{"compound": "HfSnGeSiO8", "space_group": "C2", "method": "PBEsol", "remark": "doubtful: the cell and its end members may not have kept one structure", "mixing enthalpy with respect to C2 Sn₂GeSiO₈ and C2 Hf₂GeSiO₈ [meV/atom]": 15.33}